Computed values

crystal & space group & case & theory & SOC-included HSE06 gap of the input bands [eV] \\
\hline
MgHgTe2 & R3m, no. 160 & - & r2SCAN's bands fitted to HSE06's (with spin-orbit coupling) & 0.74 \\
Cu2HgSiTe4 & I-4, no. 82 & - & r2SCAN's bands fitted to HSE06's (with spin-orbit coupling) & 0.82 \\
MgZnTe3 & Pnma & temperature: 600, bands: hse06, carriers: electrons, doping: 19 & r2SCAN's bands fitted to HSE06's (with spin-orbit coupling) & 1.43 \\
Ge2SeS & Pmc21 & temperature: 900, bands: hse06, carriers: electrons, doping: 19 & r2SCAN's bands fitted to HSE06's (with spin-orbit coupling) & 1.51 \\